Computed values

With harmonic transition-state theory on optB88-vdW//rev-vdW-DF2, we obtain for MoOI$_2$* → MoOI* + I* on Mo(110) already carrying 10.7 × 10¹⁴ O adatoms/cm² (surface cell area 1.12 nm²) (remark: the same calculation in rev-vdW-DF2 missed its lab check on clean surfaces' barriers; the layer rearranges into a higher form than its reference, and a lower one may exist; the layer has a lower arrangement that the search missed; the barrier may be too high, as the path starts above the reactants' lowest state; no saddle, and the path may rise further) a log10 k$_b$ (s⁻¹ per site, unit coverages) at 300 °C of -8.2.
With harmonic transition-state theory on rev-vdW-DF2, we obtain for decomposition of adsorbed SiClN(CH$_3$)$_2$ to adsorbed N(CH$_3$)$_2$ and adsorbed SiCl on Ni/Si-terminated NiSi(111) (remark: this method missed its lab check on barriers; the saddle has no imaginary mode on a rigid slab; the barrier may be too low, as DFT didn't follow the whole path) a log10 k$_b$ (s⁻¹ per site, unit coverages) at 300 °C of 5.0.
Calculations on SiCl$_3$I_ad → SiCl$_3$_ad + I_ad on the (010) facet of ScSi terminated by both Sc and Si (axis lengths c < a < b) with harmonic transition-state theory on r2SCAN+rVV10//rev-vdW-DF2 (remark: the same calculation in rev-vdW-DF2 missed its lab check on barriers; the program warned about an electronic state; it probably has a faster way to split; no saddle, as the path falls straight to the products; a reactant or product has no intact minimum) yield a log10 k$_b$ (s⁻¹ per site, unit coverages) at 300 °C of 2.0.
Calculations on ring cleavage of surface-bound cyclo[C(CH$_3$)(NCH$_3$)N(CH$_3$)Si] to give the open-chain species SiC(CH$_3$)(NCH$_3$)$_2$* on Ru(10-11) with harmonic transition-state theory on rev-vdW-DF2 (remark: this method missed its lab check on barriers; only an estimate, as no saddle converged; further bonds break past the saddle) yield a log10 k$_r$ (s⁻¹) for the reverse reaction at 300 °C of 1.3.
With harmonic transition-state theory on r2SCAN+rVV10//rev-vdW-DF2, we obtain for CNH$_2$* -> NH$_2$* + C* at the Si-terminated tetragonal MoSi$_2$ (112) surface (remark: the same calculation in rev-vdW-DF2 missed its lab check on barriers; the surface itself rearranges) a log10 k$_b$ (s⁻¹ per site, unit coverages) at 300 °C of -1.3.
Calculations on SiH$_2$Cl$_2$* dissociation to SiHCl$_2$* + H* over Cl-precovered (10.3 nm⁻²), Si-terminated C54-TiSi$_2$(111) (surface cell area 1.36 nm²) with harmonic transition-state theory on optB88-vdW//rev-vdW-DF2 (remark: the same calculation in rev-vdW-DF2 missed its lab check on clean surfaces' barriers; the surface itself rearranges; the layer rearranges into a higher form than its reference, and a lower one may exist; an adsorbed state may be short-lived; the layer rearranges into a lower form than its reference; the layer has a lower arrangement that the search missed; counts from the reactant's rearranged layer; the top may be too high, as its layer is in a higher form than the reactant's; may include a further rebuilding of the surface) yield a log10 k$_b$ (s⁻¹ per site, unit coverages) at 300 °C of -1.3.
With harmonic transition-state theory on RPBE//rev-vdW-DF2, we obtain for O$_3$* → O$_2$* + O* on Rh(111) already carrying 6.0 × 10¹⁴ Cl adatoms/cm² (surface cell area 1.01 nm²) (remark: the saddle has no imaginary mode on a rigid slab; the saddle is mainly another motion than the bond's breaking) a log10 k$_b$ (s⁻¹ per site, unit coverages) at 300 °C of -5.1 and a base-10 logarithm of the reaction probability per incident gas molecule at 300 °C, if not blocked by the layer of 0.0.
With harmonic transition-state theory on optB88-vdW//rev-vdW-DF2, we obtain for the H-elimination step cyclo[C(CH$_3$)(NCH$_3$)N(CH$_3$)SiH]* → cyclo[C(CH$_3$)(NCH$_3$)N(CH$_3$)Si]* + H* on an Ir(111) slab (remark: the same calculation in rev-vdW-DF2 missed its lab check on barriers) a log10 k$_b$ (s⁻¹ per site, unit coverages) at 300 °C of 3.6.
Calculations on the decomposition of surface-bound Al(CH$_3$)Br to surface-bound AlBr and CH$_3$ on aluminum-terminated Al$_3$Ta(110) with harmonic transition-state theory on optB88-vdW//rev-vdW-DF2 (remark: the same calculation in rev-vdW-DF2 missed its lab check on barriers; the surface itself rearranges; the saddle has no imaginary mode on a rigid slab) yield a log10 k$_b$ (s⁻¹ per site, unit coverages) at 300 °C of 11.6.
With harmonic transition-state theory on rev-vdW-DF2, we obtain for the surface reaction Si$_2$H$_6$* + I* → SiH$_3$SiH$_2$* + HI* on the Si-terminated TaSi$_2$(10-12) surface (remark: this method missed its lab check on barriers) a log10 k$_b$ (s⁻¹ per site, unit coverages) at 300 °C of 11.5.
Calculations on NH(ads) + O(ads) → OH(ads) + N(ads) on Si-terminated tetragonal WSi$_2$(112) with harmonic transition-state theory on RPBE//rev-vdW-DF2 yield a log10 k$_b$ (s⁻¹ per site, unit coverages) at 300 °C of 6.3.